First-principles data

| crystal | space group | case | theory | remark | result |
|---|---|---|---|---|---|
| SrV2PdS8 | P-3 | - | DFT-r2SCAN | - | lowest optical-branch frequency at the BZ center (negative for an imaginary mode) 37.48 cm⁻¹ |
| Ba$_{2}$YSbO$_{6}$ | R$\bar{3}$ | - | DFT-PBEsol | doubtful: the cell may not be fully relaxed | lowest optical-branch frequency at the BZ center (negative for an imaginary mode) -58.28 cm⁻¹ |
| RhCu$_{2}$In intermetallic | I$\bar{4}$m2 | - | DFT-PBEsol | - | lowest optical-branch frequency at the BZ center (negative for an imaginary mode) 142.3 cm⁻¹; basal-plane ρ$_{e}$-ph at 300 K 9.865 μΩ·cm; phonon resistivity ρ$_{ph}$ parallel to c at T = 300 K 4.992 μΩ·cm; dimensionless electron–phonon coupling λ$_{el}$-ph 0.232; electronic mean free path at T = 300 K 14.44 nm |
| BeZn$_{2}$O$_{3}$ (beryllium zinc oxide) | Imm2 | - | DFT-r2SCAN | - | lowest optical-branch frequency at the BZ center (negative for an imaginary mode) 119.8 cm⁻¹; mean phonon thermal conductivity κ$_{ph}$ at a temperature of 300 K 22.96 W/m·K; mean κ$_{lat}$ of the monoisotopic crystal at T = 300 K 25.12 W/m·K |
| CaIr$_{2}$SiP | I4mm | - | PET-OMat-S (machine-learned potential) | - | lowest optical-branch frequency at the BZ center (negative for an imaginary mode) 93.77 cm⁻¹ |
| KFeO3 | R3 | - | MACE-MPA-0+D3(BJ) (machine-learned potential) | - | lowest optical-branch frequency at the BZ center (negative for an imaginary mode) 118.3 cm⁻¹ |
| RbCuSe (rubidium copper selenide) | P6$_{3}$/mmc | - | PET-OMat-S (machine-learned potential) | - | lowest optical-branch frequency at the BZ center (negative for an imaginary mode) 44.05 cm⁻¹ |
| In$_{3}$N$_{2}$As | P3m1 | - | DFT-HSE06 | - | lowest optical-branch frequency at the BZ center (negative for an imaginary mode) 44.92 cm⁻¹ |
| Li$_{2}$GeSe$_{3}$ | Imm2 | +2% biaxial strain in the (001) plane | DFT-r2SCAN | - | lowest optical-branch frequency at the BZ center (negative for an imaginary mode) 55.22 cm⁻¹ |
| HfPt$_{3}$ intermetallic | Pm$\bar{3}$m | on the lattice of VPt3 | optB88-vdW | - | lowest optical-branch frequency at the BZ center (negative for an imaginary mode) 133.5 cm⁻¹ |
| BaZrN$_{2}$ (barium zirconium nitride) | P4/nmm | at 8 GPa | DFT-PBEsol | - | lowest optical-branch frequency at the BZ center (negative for an imaginary mode) 86.29 cm⁻¹ |
| ZnGe$_{3}$O$_{4}$ | Pmm2 | - | rVV10 | - | lowest optical-branch frequency at the BZ center (negative for an imaginary mode) -147.7 cm⁻¹ |